LiTlPm2S4 (space group Cmcm) by r2SCAN+rVV10 shifted to the HSE06 gap (remark: 4f levels left out) => theoretical absorption onset relative to the band gap 0.28 eV, E_onset (direct absorption, α = 10/μm) 3.35 eV, absorption coefficient at 589 nm from direct transitions 0.00 per μm, photovoltaic efficiency limit of a 0.5 μm film from direct optical transitions 10.3 %
YbRhAl (space group Pnma) by r2SCAN => N(EF) 0.87 per eV per atom